Computed values

short-circuited SrRuO$_{3}$/PbTiO$_{3}$/SrRuO$_{3}$ (001) capacitor with a tetragonal P4mm film and RuO$_{2}$-terminated electrodes, 17 cation planes thick, ending in PbO, cubic perovskite SrRuO3 strained to fit the film, abrupt single-domain model / spin-polarized r2SCAN+rVV10 on geometries relaxed without spin (remark: the same calculation in HSE06 missed its lab check; a band edge is near the Fermi level in r2SCAN+rVV10, so carriers may spill into the film) / electron Schottky barrier height with polarization pointing away from the interface 1.27 eV / conduction-band offset from the electrode Fermi level (P toward the interface) 0.01 eV / hole Schottky barrier height with polarization pointing away from the interface 0.72 eV / hole barrier height for polarization directed toward the interface 1.98 eV
InGaZnO4 (P2/m), Hg on Ga's site, Ga and Zn ordered in rows, charge 0, spin 1/2, about Cs symmetry, nucleus: O with 1 Ga at 1.93 Å, 2 Zn at 2.07 Å and 1 Hg at 2.18 Å, with the most spin / HSE06 hybrid DFT / Fermi contact hyperfine coupling a$_{iso}$ of ¹⁷O -43.3 MHz / ¹⁷O axial hyperfine parameter b with A∥ = a + 2b -44.2 MHz / ¹⁷O C$_{Q}$ -4.37 MHz / η$_{EFG}$ 0.61 / spin-up minus spin-down electron count in the atom's Voronoi cell 0.263 electrons / site-projected net spin of s character (PAW sphere) 0.007 electrons
free-standing α-Al$_{2}$O$_{3}$(01$\bar{1}$2) slab (corundum, R$\bar{3}$c) with 8 cation layers, indexed on a 4.8 × 4.8 × 13.0 Å cell, with 1 HF taken up on each face per 24 Å² cell / r2SCAN+rVV10 (remark: not checked against measurements) / mean Bader charge of the cations in cation layer 1, counted inward from the surface and averaged over the two faces 2.52 e / mean Bader charge of the cations in cation layer 2, counted inward from the surface and averaged over the two faces 2.52 e / mean Bader charge of the cations in cation layer 3, counted inward from the surface and averaged over the two faces 2.52 e / mean Bader charge of the cations in cation layer 4, counted inward from the surface and averaged over the two faces 2.52 e
AsH$_{3}$ neutral loss (TiF$_{4}$(AsH$_{3}$)⁻ → TiF$_{4}$⁻, gas phase) / ωB97M-V//ωB97X-D3(BJ) (remark: not checked against measurements) / reaction energy for dissociation at 0 K 0.16 eV
nickel at the (11$\bar{2}$2)[1$\bar{1}$00] symmetric tilt grain boundary in hcp ruthenium, one solute atom per 0.95 nm² / r2SCAN meta-GGA (remark: this method missed its lab check) / solute binding energy at the most stable site relative to a substitutional site in bulk Ru, negative if bound -0.17 eV
clean (001) face of HfO$_{2}$ in the monoclinic phase, Si atom (in C3H9Si; bonded to 3 C, and to O of the surface) of reacted SiMe3Cl (split into C3H9Si (on O) and Cl (on Hf)), coverage 0.95 per nm² / PBEsol ΔSCF on r2SCAN+rVV10 geometries (remark: not checked against measurements; the surface is metastable, as it has a lower form; other products may be lower) / Si 2p3/2 binding energy minus that of Si bonded to 3 C and one Cl in Si(CH3)3Cl gas -0.75 eV
an O vacancy in amorphous In-Ga-Zn oxide (In:Ga:Zn = 5:1:3), 168-atom sample no. 5 / r2SCAN + transition-state theory (remark: a learned potential made the glass; not checked against measurements) / E$_{a}$ from an Arrhenius fit of the defect diffusivity over 100–400 °C, charge state +2 1.39 eV / log₁₀(D₀ / cm² s⁻¹) for charge state +2, 100–400 °C -1.4
the gas-phase dissociation SiClBrI → SiBrI + Cl / PBE0-D3(BJ)//ωB97X-D3(BJ) (remark: not checked against measurements) / BDE(0 K) 3.05 eV
the gas-phase reaction In(OiPr)3 → In(OH)(OiPr)2 + propene / ωB97M(2)//PBE0-D3(BJ) (remark: not checked against measurements) / enthalpy of activation at 298 K (one step) 253.1 kJ/mol
otherwise H-covered Si(001)-2×1, reaction Si2H6(g) → SiH3* + SiH3* (dissociative adsorption) at the two atoms of one dimer (bare Ge and bare Ge), 2.36 nm² cell / rev-vdW-DF2//r2SCAN+rVV10 (remark: not checked against measurements) / pre-reaction adsorption energy, negative when bound -0.39 eV / reaction energy with the separated reactants as the zero of energy, to the product -1.96 eV
aqueous-phase oxidation of the germanium–hydrogen bond of GeH(GeH$_{3}$)(OH)-H, a cluster representing germanium, by peroxyacetic acid, 3 further explicit waters, etchant at 1 mol/L, one-step oxidation / ωB97M-V/C-PCM//B3LYP-D4 (remark: this method missed its lab check) / G$_{rel}$ of the reactant complex (RC) at 25 °C, with the infinitely separated reactants set to zero 24.3 kJ/mol / relative Gibbs energy of the post-reaction complex (25 °C, separated reactants as zero) -355.2 kJ/mol
SiO$_{2}$ (amorphous, surface OH: 4.1 nm⁻²), band of the Hf-N stretch of N bonded to two C and Hf (mixed with the skeletal bend at N bonded to two C and Hf; the lower in wavenumber of 2 such; 2 modes per cell) at the reacting site before the step O-H* + O-Hf(NEtMe)3* → (O)2Hf(NEtMe)2* + HNEtMe (earlier: Hf(NEtMe)4 binds at O-H and loses NEtMe as HNEtMe), 1.5 nm² cell / DFT (PBEsol) (remark: not checked against measurements; one small patch, and a learned potential made the glass; rough, from few k-points) / I$_{IR}$ per cell (in-plane, x + y) 58 km/mol